SrAuSnF7 in Pma2 by r²SCAN → formation energy -2.78 eV per atom
Ti2RuO7 in P21/c by r2SCAN+rVV10 → formation energy -2.34 eV per atom
Zr3CO4 in R-3m by r2SCAN+rVV10 → formation energy -3.01 eV per atom
La2WO5(O2) in P212121 by r2SCAN+rVV10 → formation energy -2.94 eV per atom
CaV3O8 in C2/m by HSE06 → formation energy -2.65 eV per atom
BaNi2Fe2N4 in P21/m by r²SCAN → formation energy -0.27 eV per atom
Mn3GaC in Pm-3m by r²SCAN → formation energy -0.16 eV per atom
Cs3PrN2 in P-421m by r²SCAN → formation energy -0.50 eV per atom
Pd2TiO6 in P42/mnm by r2SCANh → formation energy -1.36 eV per atom
barium trisulfide in P-421m by HSEsol → formation energy -1.25 eV per atom
TiRu2 in P-3m1 by r²SCAN → formation energy -0.18 eV per atom
Ta2MoN5 in Pnma by r²SCAN → formation energy -0.79 eV per atom
AuTaSbS5 in C2/m by r2SCAN+rVV10 → formation energy -0.56 eV per atom
InTaO2 in P21/c by r²SCAN → formation energy -2.10 eV per atom
CuMoO3 in P21/m by r²SCAN → formation energy -1.62 eV per atom
Ti3SiO6 in P-1 by r2SCAN+U → formation energy -3.02 eV per atom